DFT results

Fe3Ni6S8 (R-3m) by r2SCAN meta-GGA => magnetization M 0.0 Bohr magnetons per atom
AlC2LiN4 (I-42d) by B3LYP => magnetization M 0.0 Bohr magnetons per atom
CoO2 (cobalt(IV) oxide) (Pnnm) by r2SCAN+U => magnetization M 0.3 Bohr magnetons per atom
Sc4Zr3NbN8 (R-3m) by r2SCAN meta-GGA => magnetization M 0.0 Bohr magnetons per atom
PaTiU (P-3m1) by r2SCAN meta-GGA => magnetization M 0.0 Bohr magnetons per atom
GeSbSe (P-3m1) by r2SCAN+rVV10 => magnetization M 0.0 Bohr magnetons per atom
As3In3TeZn (R3m) by r2SCAN+rVV10 => magnetization M 0.0 Bohr magnetons per atom
N4Sc3V (P63/mmc) by r2SCAN meta-GGA => magnetization M 0.0 Bohr magnetons per atom
O6Pb2PoTi (C2/m) by HSE06 hybrid DFT => magnetization M 0.0 Bohr magnetons per atom
BCu2PmS4 (Ama2) by r2SCAN meta-GGA (remark: 4f moments left out) => magnetization M 0.0 Bohr magnetons per atom
BiLiSnY (P4/nmm) by r2SCAN meta-GGA => magnetization M 0.0 Bohr magnetons per atom
ordered MnTe0.5S0.5 (Pmn21) by r2SCAN+rVV10 => magnetization M 0.0 Bohr magnetons per atom
FNa2O2Y (P-3m1) by r2SCAN meta-GGA => magnetization M 0.0 Bohr magnetons per atom
IrGaSi6 (R-3) by r2SCAN meta-GGA => magnetization M 0.0 Bohr magnetons per atom
O3VZn (Cc) by r2SCAN meta-GGA => magnetization M 0.2 Bohr magnetons per atom
melilite-type Be2F7LiNa2 by r2SCAN meta-GGA => magnetization M 0.0 Bohr magnetons per atom
ilmenite-type zinc metasilicate (R-3) by r2SCAN meta-GGA => magnetization M 0.0 Bohr magnetons per atom
CaCuO6Pt2 (C2/m) by r2SCAN+U (remark: the magnetic order is undecided) => magnetization M 0.0 Bohr magnetons per atom
AgRh2Ir3As4Te8 (P-3) by r2SCAN+rVV10 => magnetization M 0.0 Bohr magnetons per atom
Ta6Te5 (Cmcm) by rev-vdW-DF2 => magnetization M 0.0 Bohr magnetons per atom
In4S5 (P-3m1) by r2SCAN+rVV10 => magnetization M 0.0 Bohr magnetons per atom
NbO10ReSiZr (P42) by r2SCAN meta-GGA => magnetization M 0.0 Bohr magnetons per atom
Mg2Mn(CN2)3 (P63/mcm) by r2SCAN meta-GGA => magnetization M 0.0 Bohr magnetons per atom
In5Te6 (C2/m) by r2SCAN+rVV10 => magnetization M 0.0 Bohr magnetons per atom